AuTeI(001) (No. 14), d$_{slab}$ = 14.3 Å by DFT (PBE) (remark: doubtful: it includes the strain energy of another functional's geometry) -> surface formation energy 0.18 J/m2
MgTiCu$_2$ (No. 123) by DFT (PBE) -> near-Fermi-level density of states (DOS, window half-width ≈ 0.2 eV) 0.658 states/eV per atom, electron spin polarization in an energy window around E$_F$ 23.40 %, largest local spin magnetic moment μ$_{spin}$ 0.306 Bohr magnetons
Mn$_2$AsPO$_8$ (No. 38) by DFT-LDA -> magnetic moment per atom 0.67 μB/atom
Na$_2$CaOF$_2$ (No. 123) by DFT (PBE) -> lattice parameter a 4.709 Å, cell parameter along the c axis 4.595 Å
antiperovskite Sr$_3$SnO (No. 221) by WC -> average volume per atom 26.6 Å³/atom
TaAsO$_5$ (No. 129) by DFT-LDA -> computed energy band gap 3.06 eV
Ti3CN2 (P-3m1), (10-10) surface, 5.2 Å film by DFT (PBE) -> surface formation energy 2.96 J/m2
ScInAl$_2$N$_4$ (No. 74) by DFT (PBEsol) -> average volume per atom 10.1 Å³/atom